Cu8HgBe15Ga8Te32 [P-4]
functional: HSEsol
theoretical density: 5.79 g/cc
formation energy with respect to competing phases: 18 meV atom⁻¹